DFT results

Langmuir–Hinshelwood step cyclo[C(CH₂CH₂)CHCHCHCH](a) + O(a) → cyclo[C(CH₂CH)CHCHCHCH](a) + OH(a) over Ir(100) | harmonic transition-state theory on r²SCAN+rVV10//rev-vdW-DF2 (remark: the same calculation in rev-vdW-DF2 missed its lab check on barriers) | log10 of the reverse rate constant in s⁻¹ at 300 °C, per site at unit coverages 3.1